Calculated properties

formula & space group & system & theory & remark & result \\
\hline
wurtzite GaN & P63mc, #186 & Li-Ge pair (Li_Ga–Ge_Ga), charge +1, spin 1, about C1 symmetry, nucleus: Ga with 4 N at 1.92 to 1.95 Å, 3.88 Å from the atom with the most spin & HSE06 hybrid DFT & - & nuclear quadrupole coupling constant (NQCC) of gallium-69 13.6 MHz; quadrupole asymmetry parameter 0.56; Voronoi atomic spin population ρ -0.006 electrons; spin-up minus spin-down s occupation in the atom's PAW sphere -0.006 electrons; PAW-sphere p spin population of the atom -0.011 electrons; d-orbital spin population in the atom's PAW sphere 0.009 electrons \\
monoclinic HfO2 & - & Ta-Lu pair (Ta_Hf–Lu_Hf), charge 0, atom: Ta with 7 O at 1.91 to 2.21 Å, part of the defect & HSE06 ΔSCF on r²SCAN geometries & such values missed their lab check, which had only other elements; the frozen core may make Ta's shifts 10 to 20% too large & Ta 4f core-level shift with respect to Ta_Hf in the +1 charge state -0.30 eV \\
SiF3I/HfSi(210) (Si termination, lattice parameters b < c < a) & - & - & detailed balance with unit sticking on optB88-vdW//rev-vdW-DF2 & the same calculation in rev-vdW-DF2 missed its lab check on binding energies & log10 k_des (s⁻¹) at 200 °C 8.6; log10 k_des (s⁻¹) at 300 °C 9.8; log10 k_des (s⁻¹) at 400 °C 10.6 \\
Mg-substituted m-phase HfO2 (P21/c) with a Mg cation fraction of 6.25% and a compensating O-vacancy fraction of 3.12% & - & coherent with the (111) plane of the polar phase at -2% biaxial strain, in its own most stable orientation, one SQS supercell (Hf30Mg2O62) & HSE06 on r²SCAN+rVV10 geometries & not checked against measurements; the monoclinic phase is strongly distorted & calculated VBM–CBM gap (counting any defect levels) 5.62 eV \\
individual Re atom on the (100) surface of Ni & - & - & RPBE & the adatom is metastable, as it's lower once it enters or rearranges the surface & adatom–surface-atom exchange energy -1.268 eV \\
MoS2 (2H, freestanding monolayer, 4% biaxial tension) with Ti in place of one Mo atom & - & - & rev-vdW-DF2 & not checked against measurements & uncharged-defect formation energy (μ_Ti from hcp Ti, μ_Mo from bcc Mo) -0.79 eV \\
clean Si(100) surface with the p(2×2) buckled-dimer reconstruction & - & one impact of a neutral 50 eV Xe atom, normal incidence, impact parameters 1.79 Å to top-layer Si and 0.84 Å to Si at depth 1.4 Å, slab at 0 K, depth measured from the topmost host atom, positive inward & r²SCAN molecular dynamics & one trajectory, not a mean & kinetic energy of the substrate at t = 1.3 fs 0.00 eV; kinetic energy of the substrate at t = 8.9 fs 0.00 eV; kinetic energy of the substrate at t = 16.5 fs 0.01 eV; kinetic energy of the substrate at t = 24.1 fs 0.10 eV; kinetic energy of the substrate at t = 31.9 fs 0.61 eV; kinetic energy of the substrate at t = 40.1 fs 2.39 eV \\
oxygen interstitial defect in amorphous In-Ga-Zn oxide of metal composition In:Ga:Zn = 2:1:2 & - & site where it relaxes to a peroxide ion in the 0 charge state, with one O coordinated to Zn at 1.94 and 1.95 Å and the other to Ga at 1.90 Å and Zn at 2.10 Å & HSE06 (relaxed in HSE06) & a learned potential made the glass; not checked against measurements, and a related check on crystals missed; one site in one model; includes a lasting rearrangement of the glass; a lower form of another sort isn't counted & E_CBM - E(0/-) 0.18 eV; E_CBM - E(-/2-) 1.30 eV; E(0/-) - E_VBM 2.12 eV; E(-/2-) - E_VBM 0.99 eV \\
gaseous Ru(OH)F4 & - & - & ωB97M-V//ωB97X-D3(BJ) & - & relative energy of the doublet state with respect to the quartet 15.6 kJ/mol \\
CH3CH(CH3)OH* → CH3CH(CH2)OH* + H* on Ru(0001) precovered with 1.3 dmbd nm⁻² & - & 1.59 nm² cell, dmbd: 2,3-dimethylbutadiene & r²SCAN+rVV10//rev-vdW-DF2 & the same calculation in rev-vdW-DF2 missed its lab check on clean surfaces' barriers; the clean surface's cell may differ in width & difference in gas-referenced transition-state energy between the covered and clean surfaces (covered − clean) 0.31 eV \\
F/V_C-graphene (one F atom, single vacancy, free-standing sheet) & - & - & RPBE-D3(0) on r²SCAN+rVV10 geometries & r2SCAN+rVV10 missed the one such barrier measured; partly strain, at r2SCAN+rVV10's lattice constant & ΔETS (permeation, pristine-sheet adatom reference) 0.22 eV \\
B1 MgO & - & Li-F pair (Li_Mg–F_O), charge state 0 & r2SCAN meta-GGA & - & average Bader charge of 4 O atoms 2.4 Å from the defect center -1.66 e; average Bader charge of 4 Mg atoms 2.4 Å from the defect center 1.67 e; Bader atomic charge at a single O site (distance to defect centre: 3.2 Å) -1.66 e; Bader atomic charge at a single Mg site (distance to defect centre: 3.3 Å) 1.67 e; average Bader charge of 4 Mg atoms 3.7 Å from the defect center 1.67 e \\